Calculated properties

With MS-B86bl, we obtain for In8Pd [#139] (remark: doubtful) an average DOS within approximately ±0.2 eV of the Fermi level of 0.453 states/eV per atom.
With DFT-LDA, we obtain for Sr4Se3 [#166] (on the lattice of Ca4Se3) an average DOS within approximately ±0.2 eV of the Fermi level of 0.260 states/eV per atom.
Calculations on Pt4BSi [#12] with r2SCAN-L yield an average DOS within approximately ±0.2 eV of the Fermi level of 0.147 states/eV per atom.
Calculations on MoCdN2 [#186] (-1% uniaxial strain along [0001]) with r²SCAN yield an average DOS within approximately ±0.2 eV of the Fermi level of 0.132 states/eV per atom, a ΔE vs. the undeformed cell of 1.529 meV atom⁻¹ and a σ (uniaxial, tension positive) of -4.155 GPa.
Calculations on AlCoRuTa [#47] (on the lattice of TaRuCoCu) with SOGGA yield an average DOS within approximately ±0.2 eV of the Fermi level of 0.568 states/eV per atom, an average vF of 3.896 10⁵ m/s and a largest single-site spin moment (m_max) of 0.000 μB.
With GGA-PBEsol, we obtain for Fe4TiMg [#216] (-0.5% uniaxial strain along [111]) (remark: doubtful) an average DOS within approximately ±0.2 eV of the Fermi level of 0.737 states/eV per atom, an electron spin polarization in an energy window around EF of 23.44 %, a largest single-site spin moment (m_max) of 1.537 μB, a MAE (positive for easy axis) of 0.000 meV atom⁻¹, a MAE density (easy axis if positive) of 0.006 MJ/m³ and an orbital moment of the most magnetic element of 0.035 μB.
Calculations on Al3Cu2CoSc3 [#189] with TPSS yield an average DOS within approximately ±0.2 eV of the Fermi level of 0.912 states/eV per atom.
With r²SCAN, we obtain for CdNaSi [#129] (on the lattice of NaAlSi) an average DOS within approximately ±0.2 eV of the Fermi level of 0.285 states/eV per atom.
Calculations on PdMoTiTa [#99] (+3% shear strain between [100] and [001]) with SCAN yield an average DOS within approximately ±0.2 eV of the Fermi level of 0.706 states/eV per atom and an average vF of 3.598 10⁵ m/s.
Calculations on NiAu8 [I4/mmm] (+2% uniaxial strain along [100], other dimensions held) with BEEF-vdW yield an average DOS within approximately ±0.2 eV of the Fermi level of 0.383 states/eV per atom.
Calculations on TiFe4Si3 [#123] (-2% biaxial strain in the (001) plane) with v2-sregTM yield an average DOS within approximately ±0.2 eV of the Fermi level of 0.169 states/eV per atom.
With GGA-PBEsol, we obtain for Pd8Te [I4/mmm] (+2.25% uniaxial strain along [110], other dimensions held) an average DOS within approximately ±0.2 eV of the Fermi level of 1.065 states/eV per atom, a ΔE vs. the undeformed cell of 4.760 meV atom⁻¹ and a σ (uniaxial, tension positive) of 4.411 GPa.
Calculations on TaCoNi2O6 [#146] with PBEsol+SOC yield an average DOS within approximately ±0.2 eV of the Fermi level of 0.710 states/eV per atom, a largest single-site spin moment (m_max) of 2.673 μB and a maximum magnitude of the site-projected orbital moment of 0.151 μB.
With SG4, we obtain for Ga2V5C3 [#166] an average DOS within approximately ±0.2 eV of the Fermi level of 0.513 states/eV per atom.
With GGA-PBEsol, we obtain for PtTaTe4 [#10] an average DOS within approximately ±0.2 eV of the Fermi level of 0.595 states/eV per atom.
Calculations on MnRh [Pm-3m] with r²SCAN yield an average DOS within approximately ±0.2 eV of the Fermi level of 0.873 states/eV per atom, an average vF of 3.995 10⁵ m/s, an electron spin polarization in an energy window around EF of 54.90 % and a largest single-site spin moment (m_max) of 3.785 μB. In experiments on MnRh (tetragonal CuAu (L1_0) type, P4/mmm), the ordered moment is 2.3 μB (for Mn, 77 K, neutron diffraction).
With MVS, we obtain for Ga5Ti3 [#47] an average DOS within approximately ±0.2 eV of the Fermi level of 0.475 states/eV per atom.
With SCAN, we obtain for NbZrF6 [#225] (on the lattice of TiNbF6) (remark: doubtful: a missing or small moment may come from starting with too little spin, or none) an average DOS within approximately ±0.2 eV of the Fermi level of 0.950 states/eV per atom.
With r2SCAN+SOC, we obtain for NpH2 [#225] (remark: not the ground state) an average DOS within approximately ±0.2 eV of the Fermi level of 0.757 states/eV per atom, a largest single-site spin moment (m_max) of 3.263 μB and a maximum magnitude of the site-projected orbital moment of 1.465 μB.
With r²SCAN, we obtain for CSi3 [#115] an average DOS within approximately ±0.2 eV of the Fermi level of 0.084 states/eV per atom, a shear modulus (VRH average) of 97.11 GPa, a modulus of elasticity (Hill average) of 234.1 GPa, a second-order elastic constant C11 of 235.5 GPa, a second-order elastic constant C12 of 66.56 GPa and a second-order elastic constant C13 of 82.49 GPa.
Calculations on PtCoO2 [R-3m] (+1.12% shear strain between [1-100] and [0001]) with SOGGA11 yield an average DOS within approximately ±0.2 eV of the Fermi level of 0.175 states/eV per atom, an average vF of 6.296 10⁵ m/s, a ΔE vs. the undeformed cell of 0.305 meV atom⁻¹ and a stress in shear of 0.834 GPa.
Calculations on Y5As [R-3m] with optPBE-vdW yield an average DOS within approximately ±0.2 eV of the Fermi level of 1.330 states/eV per atom.
Calculations on AuFe2Ta3 [#123] (on the lattice of Zr3Fe2Au) with GGA-PBEsol yield an average DOS within approximately ±0.2 eV of the Fermi level of 0.936 states/eV per atom, an electron spin polarization in an energy window around EF of 28.68 % and a largest single-site spin moment (m_max) of 1.245 μB.
Calculations on Co3FeB4 [#6] (-0.75% uniaxial strain along [010]) with GGA-PBEsol yield an average DOS within approximately ±0.2 eV of the Fermi level of 0.538 states/eV per atom, an electron spin polarization in an energy window around EF of -43.47 %, a largest single-site spin moment (m_max) of 0.832 μB, a ΔE vs. the undeformed cell of 0.410 meV atom⁻¹ and a σ (uniaxial, tension positive) of -2.465 GPa.
Calculations on PdLi2Sr [#63] with DFT-LDA yield an average DOS within approximately ±0.2 eV of the Fermi level of 0.397 states/eV per atom.
With MS2, we obtain for TiTe3Se [Ama2] (on the lattice of HfTe3Se) an average DOS within approximately ±0.2 eV of the Fermi level of 0.225 states/eV per atom.
Calculations on CuCoSe2 [P-4m2] (on the lattice of MnCoSe2) with r2SCAN+rVV10 (remark: doubtful: it relaxed to a cell whose proportions differ from the given one's by over 8%) yield an average DOS within approximately ±0.2 eV of the Fermi level of 0.670 states/eV per atom, an average vF of 2.543 10⁵ m/s, an electron spin polarization in an energy window around EF of -11.12 %, a shear modulus (VRH average) of 9.53 GPa, a modulus of elasticity (Hill average) of 23.20 GPa and a second-order elastic constant C11 of 60.86 GPa.
With rVV10, we obtain for Sn2TaS6 [#148] (+2.25% shear strain between [11-20] and [0001]) an average DOS within approximately ±0.2 eV of the Fermi level of 0.257 states/eV per atom, a ΔE vs. the undeformed cell of 0.335 meV atom⁻¹ and a stress in shear of 0.193 GPa.
Calculations on Co4MoHf5 [#123] (+3% shear strain between [100] and [001]) with DFT-LDA yield an average DOS within approximately ±0.2 eV of the Fermi level of 1.004 states/eV per atom, an electron spin polarization in an energy window around EF of -1.74 % and a largest single-site spin moment (m_max) of 0.502 μB.
Calculations on SnInAu6 [#65] (+1.5% shear strain between [100] and [010]) with r2SCAN-L yield an average DOS within approximately ±0.2 eV of the Fermi level of 0.357 states/eV per atom.
Calculations on Mg2N [R-3m] with rVV10 yield an average DOS within approximately ±0.2 eV of the Fermi level of 0.297 states/eV per atom and an average vF of 5.395 10⁵ m/s.
With HSE, we obtain for Gd2Zn2Cu [C2/m] an average DOS within approximately ±0.2 eV of the Fermi level of 0.606 states/eV per atom, an electron spin polarization in an energy window around EF of 1.04 % and a largest single-site spin moment (m_max) of 7.301 μB.